First-principles data

| crystal | space group | lab value | functional | theoretical band gap Eg [eV] |
|---|---|---|---|---|
| SbAsS3 | #62 | SbAsS3 (amorphous): optical gap = 1.93 eV (film, 298 K, indirect allowed Tauc fit, as-prepared, optical transmission) | r²SCAN+rVV10 | 1.49 |